DFT results

formula; system; theory; remark; result
α-cristobalite SiO₂(101) surface with 4.9 single silanol groups per nm²; "N atom (in C8H19HfN2; bonded to 2 C and Hf) of the adsorbed product of the step O-Hf(NEt2)3* → O-Hf(NEt2)(NEtCHMe)* + HNEt2 (earlier: Hf(NEt2)4 binds at O-H and loses NEt2 as HNEt2), surface coverage 0.61 nm⁻²"; HSE06 ΔSCF on r²SCAN+rVV10 geometries; "not checked against measurements; the product may have lower forms"; core-level N 1s binding-energy shift (relative to N bonded to 2 C and Hf in gaseous Hf(NEt2)4) -0.15 eV
Si₃N₄/Si(111); "N atom (bonded to 3 Si at 1.75 to 1.81 Å; 1.2 Å into the amorphous Si3N4 from the interface) in a stack"; HSE06 ΔSCF; "atoms' shifts narrowly missed their lab check; one small model of the interface"; E_B − ⟨E_B⟩ for N 1s (average taken inside the amorphous Si₃N₄) -0.34 eV
Ir(111) slab with a p(2×2) array of O adatoms in threefold fcc positions (¼ monolayer); "N atom (bonded to 2 C and Zr; N-C 1.45 Å, N-Zr 2.11 Å) of intact adsorbed ZrCp(NMe2)3, surface coverage 0.98 nm⁻²"; RPBE ΔSCF on r²SCAN+rVV10 geometries; "not checked against measurements; the hole is probably overscreened in this small cell; a charge-transfer final state, so the main line may lie higher"; N 1s CLS vs. N bonded to 2 C and Zr in gaseous tris(dimethylamido)cyclopentadienylzirconium(IV), aligned to the vacuum level by adding the adsorbate-free slab's work function 0.27 eV
hexagonal boron nitride; H at an interstitial site, at the measured lattice, charge -1, atom: N with 3 B at 1.42 to 1.54 Å, 2.2 Å from the defect; r²SCAN ΔSCF; such values missed their lab check; "N 1s binding energy shift with respect to the pristine bulk -1.97 eV; initial-state contribution to the N 1s core-level shift relative to the perfect crystal -1.88 eV; final-state term of the N 1s CLS (referenced to the defect-free bulk) -0.09 eV"